First-principles data

Compound; Case; Method; dNN(Mn–S) at q = +2 [angstrom]; dNN(Mn–S) at q = +1 [angstrom]; dNN(Mn–S) at q = 0 [angstrom]
zinc-blende ZnS; Mn interstitial; DFT (r2SCAN); 2.36; 2.30; 2.22